When a shorted capacitor of wurtzite Zn0.67Mg0.33O (0001) between Al-ended RuAl(001) electrodes (8 cation planes thick, ordered alloy with zigzag chains of the rarer cation, CsCl-type RuAl strained to fit the film, abrupt single-domain model) is calculated with r²SCAN+rVV10 (remark: not checked against measurements), the second in-plane principal strain ε_2 of the electrode lattice-matched to the film (tension positive) is -5.9 % and the electrode ε_1 (higher principal value, matched to film, tensile +) is -2.2 %.
When a shorted capacitor of tetragonal (P42/nmc) ZrO2 (100) between RuAl(110) electrodes (8 cation planes thick, clamped to the polar phase's lattice, pseudocubic indices, fourfold axis in the plane along the polar phase's long axis, CsCl-type RuAl strained to fit the film, abrupt single-domain model) is calculated with r²SCAN+rVV10 (remark: not checked against measurements), the second in-plane principal strain ε_2 of the electrode lattice-matched to the film (tension positive) is 2.1 % and the electrode ε_1 (higher principal value, matched to film, tensile +) is 3.9 %.
We ran r²SCAN+rVV10 on a w-Al₀.₈₆Sc₀.₁₄N(0001) parallel-plate capacitor (WSi₂(110) plates, shorted, V = 0) (8 cation planes thick, ordered alloy with zigzag chains of the rarer cation, tetragonal WSi2 strained to fit the film, abrupt single-domain model) (remark: not checked against measurements) and found that its second in-plane principal strain ε_2 of the electrode lattice-matched to the film (tension positive) is 6.6 % and its electrode ε_1 (higher principal value, matched to film, tensile +) is 7.7 %.
We ran r²SCAN+rVV10 on a shorted capacitor of wurtzite Al0.75Y0.25N (0001) between N-ended ZrN(111) electrodes (8 cation planes thick, ordered alloy with zigzag chains of the rarer cation, rock-salt ZrN strained to fit the film, single domain) (remark: not checked against measurements) and found that its second in-plane principal strain ε_2 of the electrode lattice-matched to the film (tension positive) is -0.6 % and its electrode ε_1 (higher principal value, matched to film, tensile +) is 3.3 %.